CuPd6AuSn4 in P-3m1 was studied in rev-vdW-DF2, where its mean density of states in a window of roughly ±0.4 eV centred on E_F equals 0.361 states/eV per atom. a (100)-oriented TaNi2Al5 surface in I4/mmm (7.9 Å thick) was studied in DFT (PBEsol), where its surface energy γ equals 1.91 J/m2. a (001)-oriented MnCo5Ga6 surface in Immm (12.0 Å thick) was studied in DFT (PBEsol), where its magnetization M equals 0.24 μB/atom. A tellurium dopant on an antimony site (TeSb) in Ba4SbBiO in I4mm (site fraction 1/5) was studied in B1WC (remark: doubtful: the cells may be in different spin or electronic states, so their differences needn't come from the stated change), where its theoretical largest energy gap near the Fermi level equals 0.818 eV and its net spin magnetisation per cell equals 1 Bohr magnetons. Ru5Co7 in P3m1 was studied in HSE06 hybrid DFT, where its mean density of states in a window of roughly ±0.4 eV centred on E_F equals 0.491 states/eV per atom, its spin polarisation in the vicinity of the Fermi level equals -5.02 % and its max. atomic spin moment m_s equals 2.264 Bohr magnetons. Ba2AgZn4Al3 in P-4m2 was studied in r2SCAN+rVV10, where its mean density of states in a window of roughly ±0.4 eV centred on E_F equals 0.477 states/eV per atom. a (010)-oriented Y3RhNi surface in P2_1/m (3.9 Å thick) was studied in HSE06 hybrid DFT, where its work function φ equals 2.80 eV. The (10-11) surface of HgBi2 in P-3m1 (9.4 Å film) was studied in DFT (PBEsol), where its mean density of states in a window of roughly ±0.2 eV centred on E_F equals 0.260 states/eV per atom. MgSb4Te7 in P-3m1 was studied in r2SCANh, where its theoretical largest energy gap near the Fermi level equals 0.734 eV and its theoretical energy of the lowest unoccupied state relative to the highest occupied state equals 0.734 eV. Within r2SCAN meta-GGA, a neutral palladium vacancy (VPd) (8-fold site) in LaPd4Zn in Cmmm (simulation box of 36 atoms) is found to have an average outward breathing displacement of the defect's nearest neighbours of -0.060 Å and a greatest distance moved by any host atom of 0.098 Å. Cd substituting for Zn (next to 4 Hf, 4 Y and 3 Zn) in Y2Hf3Zn2 in R3m (1 in 8) was studied in optB88-vdW, where its mean density of states in a window of roughly ±0.4 eV centred on E_F equals 0.740 states/eV per atom. The (100) surface of Mo5Ag in C2/m (7.7 Å film) was studied in EAM (force field), where its surface energy γ equals 2.25 J/m2. a (100)-oriented IrGa2O6 surface in Pnnm (9.0 Å thick) was studied in MACE-MPA-0 (machine-learned potential), where its surface energy γ equals 0.45 J/m2. Co substituting for Si in Mg2SiO4 in P-3m1 (1 in 6) was studied in RS-DDH, where its theoretical energy of the lowest unoccupied state relative to the highest occupied state equals 5.024 eV, its net spin magnetisation per cell equals 5 Bohr magnetons and its max. atomic spin moment m_s equals 3.227 Bohr magnetons. a (110)-oriented CaIrGaSn surface in Cmc2_1 (11.8 Å thick) was studied in HSEsol+SOC (remark: doubtful), where its mean density of states in a window of roughly ±0.2 eV centred on E_F equals 0.342 states/eV per atom. Within r2SCAN meta-GGA, CoCu2Al4 in Cm (remark: without LO-TO splitting) is found to have a highest optical phonon frequency at Γ of 378 1/cm.